Computed values

cubic copper tantalum telluride (Cu3TaTe4) [P-43m, cubic], temperature: 300, bands: hse06, carriers: holes, doping: 19 by phonons at Γ and the response to a field (r²SCAN+rVV10) -> static permittivity, as AMSET was given it 9.1, polar phonon's effective energy 17 meV
rhombohedral Cu6HfTaTe7I [R3m, rhombohedral], temperature: 300, bands: hse06, carriers: electrons, doping: 19 by phonons at Γ and the response to a field (r²SCAN) -> static permittivity, as AMSET was given it 8.2, polar phonon's effective energy 14 meV
AgCuZn2Au2Si2Te8 [P-4], temperature: 600, bands: hse06, carriers: holes, doping: 19 by phonons at Γ and the response to a field (r²SCAN) -> static permittivity, as AMSET was given it 14.7, polar phonon's effective energy 14 meV
tetragonal gallium telluride (Ga2Te5) [I4/m, tetragonal], temperature: 600, bands: hse06, carriers: electrons, doping: 19 by phonons at Γ and the response to a field (r²SCAN+rVV10) -> static permittivity, as AMSET was given it 22.0, polar phonon's effective energy 19 meV